compound	functional	minimum interfacial distance [angstrom]	interface dipole potential step ΔV [eV]
W(111) [Im3̄m]/ZnS(111)A [F4̄3m], fit 2	r²SCAN+rVV10	2.36	0.835